Computed values

HSE06 on r2SCAN geometries gives an O atom (bonded to 2 In and 2 Zn; 3.87 Å from the defect) at two interstitial H from a split H2 (charge 0; as one H on metal and a hydroxyl; the metals nearest to either H are Zn at 1.7 Å, In at 2.1 Å, Zn at 2.5 Å, Zn at 2.5 Å and In at 2.7 Å) in amorphous phase of InGaZnO4 (270 K/ps quench) (remark: such values missed their lab check; a learned potential made the glass) a C_Q(¹⁷O) of 3.44 MHz.
r2SCAN with semicore states predicts that an O atom (bonded to 4 In at 2.09 to 2.41 Å) in amorphous In2O3 (defect-free, quenched sample 5) (remark: such values missed their lab check; a learned potential made the glass) has a C_Q(¹⁷O) of -3.02 MHz.
HSE06 on r2SCAN geometries predicts that an O atom (bonded to 1 In and 2 Ga; 2.66 Å from the defect) at interstitial H (charge -1; as H on metal; nearest metals Ga at 1.6 Å, Ga at 1.9 Å, Zn at 3.1 Å, In at 3.1 Å and Ga at 3.4 Å) in amorphous In-Ga-Zn-O (In:Ga:Zn = 2:1:2) (remark: such values missed their lab check; a learned potential made the glass; usually not the lowest form at this charge; includes a lasting rearrangement of the glass) has a C_Q(¹⁷O) of 5.17 MHz.
DFT-r2SCAN gives an O atom (bonded to 3 Ga; 3.75 Å from the defect) at an O vacancy holding one H (charge -1; as H on metal; the missing O was bonded to 2 Ga and 1 Zn; nearest metals Ga at 1.4 Å, Ga at 1.8 Å, Zn at 2.8 Å, Ga at 3.2 Å and Ga at 3.3 Å) in amorphous Ga-Zn oxide (Ga:Zn = 5:1) (remark: such values missed their lab check; a learned potential made the glass; metals trap two of the electrons) a C_Q(¹⁷O) of 6.59 MHz and an EFG asymmetry parameter η of 0.53.
HSE06 on r2SCAN geometries gives an O atom (bonded to 2 In and 1 Zn; 3.33 Å from the defect) at interstitial H (charge -1; as a hydroxyl; nearest metals Zn at 2.4 Å, Zn at 2.5 Å, In at 2.9 Å, Zn at 3.0 Å and In at 3.1 Å) in amorphous In-Zn oxide (In:Zn = 1:2) (remark: such values missed their lab check; a learned potential made the glass; it may ionize in a larger cell; metals trap two of the electrons, and in HSE06 such forms are almost never as stable as charge +1; includes a lasting rearrangement of the glass) a C_Q(¹⁷O) of 1.52 MHz.
r2SCAN with semicore states predicts that an O atom (bonded to 2 In and 2 Zn at 1.97 to 2.22 Å) in In-Zn-O in the amorphous phase (In:Zn at. ratio 5:1) (melt-quench model no. 4, without defects) (remark: such values missed their lab check; a learned potential made the glass) has a C_Q(¹⁷O) of 3.10 MHz.
LAK on r2SCAN geometries predicts that an O atom (bonded to 4 Zn; 3.38 Å from the defect) at an O vacancy holding one H (charge +1; as H on metal; the missing O was bonded to 5 Zn; nearest metals Zn at 2.1 Å, Zn at 2.1 Å, Zn at 2.4 Å, Zn at 2.4 Å and Zn at 2.8 Å) in Ga-Zn-O in the amorphous phase (Ga:Zn at. ratio 1:5) (remark: such values missed their lab check; a learned potential made the glass) has a C_Q(¹⁷O) of 1.88 MHz.
LAK on r2SCAN geometries gives an O atom (bonded to 3 Ga at 1.87 to 1.92 Å) (the lower in coupling of 2 such) in non-crystalline Ga2O3 (melt-quench model no. 8, without defects) (remark: such values missed their lab check; a learned potential made the glass) a C_Q(¹⁷O) of 3.75 MHz.
LAK on r2SCAN geometries gives an O atom (bonded to 2 Ga and 1 Zn at 1.83 to 2.13 Å) in amorphous Ga-Zn oxide (Ga:Zn = 2:1) (defect-free, quenched sample 3) (remark: such values missed their lab check; a learned potential made the glass; the sign means little, as η is near 1) a C_Q(¹⁷O) of -4.50 MHz.
DFT-r2SCAN gives an O atom (bonded to 1 In and 2 Ga; 3.68 Å from the defect) at an O vacancy holding one H (charge +1; as H on metal; the missing O was bonded to 1 In and 2 Ga; nearest metals Ga at 1.8 Å, Ga at 2.2 Å, In at 3.3 Å, In at 3.4 Å and Ga at 3.5 Å) in amorphous In-Ga-Zn-O (In:Ga:Zn = 1:2:1) (remark: such values missed their lab check; a learned potential made the glass) a C_Q(¹⁷O) of 5.37 MHz and an EFG asymmetry parameter η of 0.79.
LAK on r2SCAN geometries gives an O atom (bonded to 2 In, 1 Ga and 1 Zn at 1.88 to 2.51 Å) in amorphous In-Ga-Zn-O (In:Ga:Zn = 2:3:1) (melt-quench model no. 4, without defects) (remark: such values missed their lab check; a learned potential made the glass) a C_Q(¹⁷O) of -4.54 MHz.
DFT-r2SCAN gives an O atom (bonded to 1 Ga and 2 Zn; 3.31 Å from the defect) at interstitial H (charge +1; as a hydroxyl; nearest metals Zn at 2.5 Å, Ga at 2.5 Å, Zn at 2.5 Å, Zn at 2.6 Å and Ga at 2.8 Å) in Ga-Zn-O in the amorphous phase (Ga:Zn at. ratio 1:1) (remark: such values missed their lab check; a learned potential made the glass; includes a lasting rearrangement of the glass) a C_Q(¹⁷O) of 5.15 MHz and an EFG asymmetry parameter η of 0.62.
HSE06 on r2SCAN geometries gives an O atom (bonded to 3 In; 3.91 Å from the defect) at interstitial H (charge -1; as H on metal; nearest metals Ga at 1.6 Å, In at 2.1 Å, In at 2.9 Å, Zn at 3.4 Å and Ga at 3.7 Å) in amorphous In-Ga-Zn-O (In:Ga:Zn = 2:1:3) (remark: such values missed their lab check; a learned potential made the glass; usually not the lowest form at this charge; includes a lasting rearrangement of the glass) a C_Q(¹⁷O) of 4.08 MHz.
LAK on r2SCAN geometries gives an O atom (bonded to 2 In and 3 Zn at 2.05 to 2.44 Å) in amorphous In-Zn oxide (In:Zn = 1:5) (defect-free, quenched sample 5) (remark: such values missed their lab check; a learned potential made the glass) a C_Q(¹⁷O) of -1.26 MHz.
DFT-r2SCAN gives an O atom (bonded to 3 In and 1 Zn; 3.60 Å from the defect) at interstitial H (charge -1; as a hydroxyl; nearest metals Zn at 2.5 Å, Zn at 2.6 Å, In at 2.7 Å, In at 2.8 Å and In at 2.9 Å) in In-Zn-O in the amorphous phase (In:Zn at. ratio 2:1) (remark: such values missed their lab check; a learned potential made the glass; metals trap two of the electrons, and in HSE06 such forms are almost never as stable as charge +1; includes a lasting rearrangement of the glass) a C_Q(¹⁷O) of 2.34 MHz and an EFG asymmetry parameter η of 0.55.
LAK on r2SCAN geometries predicts that an O atom (bonded to 3 In and 1 Ga; 2.47 Å from the defect) at interstitial H (charge +1; as a hydroxyl; nearest metals Ga at 2.5 Å, In at 2.5 Å, In at 2.6 Å, In at 2.6 Å and In at 3.1 Å) in In-Ga-O in the amorphous phase (In:Ga at. ratio 3:1) (remark: such values missed their lab check; a learned potential made the glass) has a C_Q(¹⁷O) of -2.61 MHz.